First-principles data

tetragonal IrPt (P4/mmm, tetragonal) / PBE (remark: doubtful) / mixing enthalpy (reference states: Pt and Ir, both in space group Fm-3m) 111.0 meV per atom